Simulation summary

When an Al substitutional on Ga (Al_{Ga}) in Ga₂IrTi₅ in I4/mmm (12.5% Al-doped) is calculated with HSE06 hybrid DFT (remark: doubtful: the cells may differ in a second way, such as a distortion that only some of them made, so their differences needn't come from the stated change), the D(E) averaged from about 0.4 eV below to about 0.4 eV above EF is 0.480 states/eV per atom.